r2SCAN gives TaW7 (P4/mmm) an energy of formation of -0.06 eV/atom.

PBEsol predicts that TaNbO2Br4I2 (Cm) (remark: doubtful: it includes the strain energy of another functional's geometry) has an energy of formation of -1.53 eV/atom.

OFR2 predicts that VCrNi8 (P4/m) has an energy of formation of -0.09 eV/atom.

HSE06 predicts that MgCa2Pt2 (Immm) (remark: doubtful: it includes the strain energy of another functional's geometry) has an energy of formation of -0.94 eV/atom.

PBEsol predicts that TaTi3Ge2 (I4mm) has an energy of formation of -0.58 eV/atom.

HSE06 gives CaSb2S3O (Cm) an energy of formation of -1.00 eV/atom.

r2SCAN gives K3RbSn2As4 (Cm) an energy of formation of -0.54 eV/atom.

r2SCAN predicts that Zr3Cu2NiGa3 (P-62m) has an energy of formation of -0.57 eV/atom.

HSE06 predicts that Cs2PbF2Cl2 (I4/mmm) has an energy of formation of -2.21 eV/atom.

r2SCAN-L predicts that YPdLi4 (F-43m) has an energy of formation of -0.09 eV/atom.

PBEsol gives LiTaRuSi (F-43m) an energy of formation of -0.52 eV/atom.

r2SCAN gives GaAl3N2Sb2 (P3m1) an energy of formation of -0.28 eV/atom.

r2SCAN+D4 gives ordered K0.5Na1.5Te (P-4m2) (remark: doubtful: it includes the strain energy of another functional's geometry) an energy of formation of -1.10 eV/atom.

PBEsol predicts that Cd3Mn3S2Se4 (P-3m1) (remark: not the ground state) has an energy of formation of -0.39 eV/atom.

PET-OMAD-S (machine-learned potential) predicts that Cu3BiS4 (P-43m) has an energy of formation of -0.25 eV/atom.

r2SCAN gives Ge3S2Se (P4/mmm) an energy of formation of -0.14 eV/atom.